DFT results

Formula & Case & Functional & Remark & Segregation energy from a substitutional site in bulk RuAl (negative if bound) (most stable site) [eV] \\
\hline
Mn in place of Al at the Σ = 7 (321) symmetric tilt grain boundary (tilt axis [-111]) in CsCl-type RuAl & A = 1.00 nm² per solute & PBEsol & not checked against measurements & 0.00 \\
W substituting for Al at the metastable form of the coincidence interface of RuAl(110) with O-terminated α-quartz SiO2(0001) & one solute atom per 1.26 nm², matched at 10:6 surface cells, rotated by 0°, SiO2 strained by 1.1% and -1% & PBEsol & not checked against measurements; an idealized interface, with no sites tried inside the SiO2; the partner has distorted; the clean interface may be only metastable; the interface was relaxed in a higher electronic state & 0.23 \\
Si_Ru substitutional defect at the coincidence-site interface of RuAl(110) and TiN(111) with Ti termination of TiN & one impurity atom per 1.64 nm², near-coincidence match of 13:21 surface cells, in-plane rotation 11.3°, misfit accommodated by straining TiN 1.7% and -1.2% & RPBE & not checked against measurements; an idealized interface, with no sites tried inside the TiN & -0.40 \\
W substituting for Ru at the coincidence interface of RuAl(110) with Si-terminated 3C-SiC(111) & one impurity atom per 1.64 nm², near-coincidence match of 13:20 surface cells, in-plane rotation 16.1°, misfit accommodated by straining SiC 0.8% and -1.3% & PBEsol & not checked against measurements; an idealized interface, with no sites tried inside the SiC & -0.35 \\